First-principles data

1. otherwise H-passivated (110) surface of Si, band of the antisymmetric stretch of H bonded to two Si (one mode per cell) at the reacting site after the step SiH3* → SiH* + H2(g) (at two bonded surface atoms (Si-SiH3 and Si-H)), 1.3 nm² cell: r²SCAN+rVV10 (remark: not checked against measurements; this method's intensities are noisy on Si and Ge, and weak ones by twofold or more; the product may have lower forms) infrared band strength per cell for out-of-plane polarisation 57 km/mol